Relaxed structures from a DFT study of CoH(PF3)4 adsorbed on Co/Si-terminated CoSi(100) precovered with 5.1 P per nm²

They can include metastable forms and reference structures, such as a clean host or a free molecule. Learned potentials proposed many of the starting structures, and made any amorphous part.

A slab (Co65F12HP12Si64), relaxed in rev-vdW-DF2 with the first 64 atoms held:
154
Lattice="12.4992 0 0 0 12.4992 0 0 0 27.5" pbc="T T F"
Co 0 2.219 6
Co 6.25 2.219 6
Co 3.125 5.344 6
Co 9.374 5.344 6
Co 0 8.469 6
Co 6.25 8.469 6
Co 3.125 11.594 6
Co 9.374 11.594 6
Si 0.983 0 6.055
Si 7.232 0 6.055
Si 4.107 3.125 6.055
Si 10.357 3.125 6.055
Si 0.983 6.25 6.055
Si 7.232 6.25 6.055
Si 4.107 9.374 6.055
Si 10.357 9.374 6.055
Si 4.687 0.58 6.874
Si 10.937 0.58 6.874
Co 2.468 1.562 6.929
Co 8.718 1.562 6.929
Si 1.562 3.704 6.874
Si 7.812 3.704 6.874
Co 5.593 4.687 6.929
Co 11.842 4.687 6.929
Si 4.687 6.829 6.874
Si 10.937 6.829 6.874
Co 2.468 7.812 6.929
Co 8.718 7.812 6.929
Si 1.562 9.954 6.874
Si 7.812 9.954 6.874
Co 5.593 10.937 6.929
Co 11.842 10.937 6.929
Co 4.687 2.468 8.21
Co 10.937 2.468 8.21
Co 1.562 5.593 8.21
Co 7.812 5.593 8.21
Co 4.687 8.718 8.21
Co 10.937 8.718 8.21
Co 1.562 11.842 8.21
Co 7.812 11.842 8.21
Si 0.58 1.562 8.264
Si 6.829 1.562 8.264
Si 3.704 4.687 8.264
Si 9.954 4.687 8.264
Si 0.58 7.812 8.264
Si 6.829 7.812 8.264
Si 3.704 10.937 8.264
Si 9.954 10.937 8.264
Co 5.344 0 9.138
Co 11.594 0 9.138
Si 3.125 0.983 9.084
Si 9.374 0.983 9.084
Co 2.219 3.125 9.138
Co 8.469 3.125 9.138
Si 0 4.107 9.084
Si 6.25 4.107 9.084
Co 5.344 6.25 9.138
Co 11.594 6.25 9.138
Si 3.125 7.232 9.084
Si 9.374 7.232 9.084
Co 2.219 9.374 9.138
Co 8.469 9.374 9.138
Si 0 10.357 9.084
Si 6.25 10.357 9.084
Co 0.002 2.205 10.418
Co 6.251 2.205 10.418
Co 3.127 5.33 10.419
Co 9.377 5.329 10.418
Co 0.002 8.454 10.417
Co 6.253 8.454 10.417
Co 3.126 11.579 10.417
Co 9.376 11.58 10.418
Si 4.12 3.115 10.467
Si 10.369 3.115 10.467
Si 0.995 6.239 10.467
Si 7.245 6.239 10.465
Si 4.121 9.362 10.463
Si 10.369 9.365 10.465
Si 0.994 12.491 10.465
Si 7.245 12.49 10.467
Si 4.648 0.574 11.322
Si 10.898 0.574 11.324
Co 2.48 1.565 11.311
Co 8.729 1.565 11.311
Si 1.524 3.699 11.325
Si 7.774 3.698 11.324
Co 5.605 4.689 11.312
Co 11.855 4.69 11.311
Si 4.649 6.822 11.324
Si 10.899 6.823 11.323
Co 2.48 7.814 11.312
Co 8.731 7.814 11.309
Si 1.522 9.948 11.322
Si 7.775 9.949 11.323
Co 5.608 10.938 11.307
Co 11.854 10.94 11.309
Co 4.71 2.485 12.628
Co 10.958 2.485 12.626
Co 1.585 5.61 12.627
Co 7.834 5.61 12.625
Co 4.709 8.733 12.623
Co 10.957 8.735 12.622
Si 3.73 10.848 12.641
Co 1.58 11.859 12.624
Co 7.832 11.86 12.628
Si 0.603 1.48 12.661
Si 6.852 1.478 12.663
Si 3.729 4.606 12.663
Si 9.979 4.605 12.66
Si 0.604 7.73 12.659
Si 6.855 7.729 12.655
Si 9.977 10.855 12.66
Co 5.198 0.057 13.503
Co 11.454 0.06 13.505
Co 2.079 3.186 13.508
Co 8.332 3.186 13.505
Co 5.208 6.314 13.507
Co 11.456 6.312 13.506
Co 2.083 9.441 13.505
Co 8.331 9.436 13.504
Si 3.094 1.206 13.59
Si 9.342 1.2 13.59
Si 6.219 4.328 13.59
Si 12.467 4.326 13.59
Si 3.093 7.455 13.594
Si 9.342 7.451 13.588
Si 6.216 10.573 13.589
Si 12.463 10.572 13.587
P 3.036 11.721 14.63
P 6.175 2.366 14.664
P 12.418 2.361 14.662
P 3.047 5.49 14.664
P 9.294 5.486 14.66
P 6.175 8.604 14.657
P 12.408 8.606 14.656
P 9.294 11.733 14.663
H 3.044 10.765 17.056
F 0.266 11.267 17.136
F 4.029 8.049 17.269
F 5.918 10.951 17.334
F 1.668 8.123 17.443
F 4.842 0.56 17.458
F 1.486 0.769 17.489
P 2.93 8.711 18.191
P 4.833 11.678 18.224
P 1.325 11.845 18.157
Co 3.023 10.74 18.555
F 0.32 12.26 19.304
F 2.983 7.666 19.376
F 5.777 12.09 19.423
P 2.987 10.737 20.63
F 4.136 10.005 21.414
F 1.757 10.099 21.373
F 3.029 12.111 21.394
